DFT results

optB88-vdW on rev-vdW-DF2 geometries predicts that an ordered monolayer of the phosphonic acid C11H23O3P (R-PO(OH)2 → RPO3H* + H*, R = undec-10-enyl, H* on a surface anion) on bare m-ZrO2(-111) surface (remark: not checked against measurements; a small difference, which magnifies errors; at one density or more, a proton has passed between the heads, so the equation gives their average form; at one density or more, protons moved, so the layer isn't quite the equation's product) has a reaction energy per added molecule (on going from 2.25 to 4.51 per nm², negative if favourable) of -2.7 eV.

HSE06 hybrid DFT predicts that a nearest-neighbor C_O–Ga_In pair in c-indium sesquioxide (in its lowest form at each charge) (remark: not checked against measurements) has a change in formation energy at a hydrostatic volume change of -1.5% (charge +4, Fermi level at the valence band top) of 277 meV, a change in formation energy at a hydrostatic volume change of +1.5% (charge +4, Fermi level at the valence band top) of -282 meV, a change in formation energy at -2% biaxial strain in the (001) plane in the most favourable orientation (charge +4, Fermi level at the valence band top) of 234 meV, a change in formation energy at +2% biaxial strain in the (001) plane in the most favourable orientation (charge +4, Fermi level at the valence band top) of -427 meV, a change in formation energy at -1% strain under uniaxial stress along [110] in the most favourable orientation (charge +4, Fermi level at the valence band top) of 4 meV and a change in formation energy at +1% strain under uniaxial stress along [110] in the most favourable orientation (charge +4, Fermi level at the valence band top) of -112 meV.

PW6B95-D3(BJ)//ωB97X-D3(BJ) gives the gas-phase ligand exchange GeH4 + Al(CH3)2Cl → GeH3Cl + AlH(CH3)2 (remark: not checked against measurements; the saddle lies below the separated products) an activation enthalpy at 298 K (from separated reactants, singlet path) of 91.3 kJ/mol.

B3LYP-D4/C-PCM gives oxidative attack by peroxyacetic acid on the Si–H bond of SiH2(OH)-H in aqueous medium (3 further explicit waters, etchant at 1 mol/L, multistep oxidation) (remark: this method missed its lab check) a Gibbs energy rise at 25 °C (between the two points that set ωB97M-V's barrier) of 80.0 kJ/mol.

DD-r²SCAN predicts that Co on Ti's site in rutile TiO2 (P42/mnm) (net spin 3 μB at charge +2 and 2 μB at charge +1) (remark: the same atoms are lower as another defect; one charge is never the lowest (negative U); depends on the cell's size; from an extrapolated curve; such values missed their lab check) has a relaxation energy (charge +2, from the geometry of charge +1) of 1.06 eV and a Huang Rhys factor (charge +2, from the geometry of charge +1) of 35.

HSE06 on r²SCAN geometries gives an O atom (bonded to 2 In and 2 Zn at 1.92 to 2.25 Å) in amorphous ternary oxide containing indium and zinc in a mole ratio of 1 to 2 (defect-free, quenched sample 6) (remark: such values missed their lab check; a learned potential made the glass; the sign means little, as η is near 1) a quadrupole coupling C_Q of ¹⁷O of -1.61 MHz.

DFT (PBEsol) predicts that the band of the O-H stretch of OH bonded to two Al (mixed with the O-H stretch of weakly hydrogen-bonded OH bonded to two Al; one mode per cell) at the reacting site before the step O-H* + (O)2MoF4* → (O)3MoF3* + HF (earlier: MoF6 binds at O-H and loses F as HF, then the grafted group loses F as HF to another O-H) on hydroxylated α-Al2O3(0001), with 15.3 bridging OH per nm² (1.4 nm² cell) has a mean length of the stretching bonds of 0.973 Å.

PBEsol on HSE06 geometries gives a nearest-neighbor Sc_Si–O_i pair in 4H-carborundum (P63mc) (4H polytype, charge +1, spin 1, on the quasi-cubic site of Si, about C1 symmetry, nucleus: Si with 1 O at 1.68 Å and 3 C at 1.84 to 1.86 Å, 2.63 Å from the atom with the most spin) (remark: the ground state is unsure) a net spin on the atom (in its Voronoi cell) of 0.013 electrons.

DD-PBE0 on r²SCAN geometries gives interstitial Ni in amorphous MgSiO3 (charge -1, Fermi level at mid-gap, mean over cells' lowest sites) (remark: not checked against measurements; a learned potential made the glass) a solution energy (against a free Ni atom) of 0.64 eV.

rev-vdW-DF2 gives the reaction Ru(cymene)(chd)* → Ru(cyclo[C(C(CH3)2)CHCHC(CH3)CHCH])(chd)* + H* on Ru(0001) precovered with 5.0 O per nm² (1.59 nm² cell, chd: 1,3-cyclohexadiene, cymene: p-cymene) a C-H distance in the transition state (breaking bond) of 1.56 Å, a magnitude of the transition state's imaginary frequency (rigid slab) of 849 cm-1, a net Bader charge on the adsorbate in the transition state of 0.00 e and a zero-point correction to the forward barrier of -0.19 eV.

HSE06 on r²SCAN geometries predicts that a Zn atom (bonded to 4 O at 1.89 to 2.22 Å) in amorphous ternary oxide containing gallium and zinc in a mole ratio of 1 to 1 (defect-free, quenched sample 7) (remark: such values missed their lab check; a learned potential made the glass) has a quadrupole coupling C_Q of ⁶⁷Zn of 46.0 MHz.

transition-state theory on rev-vdW-DF2//r²SCAN+rVV10 predicts that the reaction O-In(acac)2* + H2O → O-In(OH)(acac)* + Hacac (co-reactant's ligand exchange; following O-H* + In(acac)3 → O-In(acac)2* + Hacac; the grafted In is bonded to one O and one OH of the surface) on α-cristobalite SiO2(101) surface with 4.9 single silanol groups/nm² (1.63 nm² cell) (remark: r2SCAN+rVV10 missed its lab check on barriers; a higher saddle may lie on the way; a lower path may exist; the products lie above the transition state) has a log10 of the rate of crossing the barrier in s⁻¹ (from the gas at 1 Torr, per free site, 100 °C) of 0.9, a log10 of the rate of crossing the barrier in s⁻¹ (from the gas at 1 Torr, per free site, 200 °C) of 1.0, a log10 of the rate of crossing the barrier in s⁻¹ (from the gas at 1 Torr, per free site, 300 °C) of 1.0, a log10 of the rate of crossing the barrier in s⁻¹ (from the gas at 1 Torr, per free site, 400 °C) of 1.1, a log10 of the rate constant of crossing the barrier in s⁻¹ (from the adsorbed state, 100 °C) of 1.7 and a log10 of the rate constant of crossing the barrier in s⁻¹ (from the adsorbed state, 200 °C) of 4.0.

r²SCAN on PBEsol geometries predicts that a random distribution of Ru on the Ir sublattice of iridium (Ir) (Fm-3m) (12.0 per 100 lattice sites) has a density of states at the Fermi level of 0.85 states/(eV atom).

r²SCAN+rVV10 on rev-vdW-DF2 geometries gives an ordered monolayer of the thiol C8H18S (R-SH → RS* + ½ H2, R = octyl) on bare ZrN(100) (remark: this kind of calculation missed its lab check) a packing density with the lowest energy per molecule (out of 3.18, 3.82 and 4.77) of 3.82 molecules/nm².

r²SCAN+rVV10//rev-vdW-DF2 gives the reaction Mo(C6H6)2* → Mo(cyclo[CCHCHCHCHCH])(C6H6)* + H* on Si-terminated tetragonal MoSi2(112) precovered with 4.8 H per nm² (1.65 nm² cell) (remark: the same calculation in rev-vdW-DF2 missed its lab check on clean surfaces' barriers; the surface itself rearranges) an activation barrier from the adsorbed reactant of 1.33 eV.

PBE0-D3(BJ)/SMD//B3LYP-D4 gives acidic H3O⁺-promoted hydrolysis of GeH(GeH3)2-GeH3 in water breaking the Ge-Ge bond (cluster model of Ge) (3 further explicit waters, etchant at 1 mol/L, dissociative path) (remark: this method missed its lab check) a Gibbs energy of the reactant complex relative to the separated reactants (25 °C) of 27.1 kJ/mol, a Gibbs energy of the first transition state relative to the separated reactants (Ge-Ge breaks and H transfer, 25 °C) of 187.3 kJ/mol, a Gibbs energy of the intermediate relative to the separated reactants (with the bond broken and nothing in its place, 25 °C) of 143.2 kJ/mol and a Gibbs energy of the product complex relative to the separated reactants (25 °C) of 61.3 kJ/mol.